SG4 gives LuScZnIn (#139) (-1.5% isotropic strain within the (110) plane) a DOS near EF (about ±0.2 eV) of 0.694 states/eV per atom, an E_strained − E_unstrained of 2.433 meV atom⁻¹ and an average in-plane normal stress (+ tensile, − compressive) of -1.272 GPa.